Simulation summary

Within r2SCAN+rVV10, the reaction Si-O + HBr → Si-Br + H-O of one molecule with one Si-O bond in La2Si2O7 in the amorphous state (at the saddle point for breaking one 1.66 Å bond between the attacked Si (bonded to 4 O) and the leaving O (bonded to 2 Si, bond angle 123°), selected for its low transition state) (remark: a learned potential made the glass; other bonds change too; the highest of 2 saddles) is found to have a Bader charge on the attacked Si atom of 3.10 e, a partial charge (Bader) on the leaving O of -1.49 e, an AIM charge on the bromine atom from the reactant molecule of -0.65 e and a net atomic charge of the transferred H from Bader analysis of 0.60 e.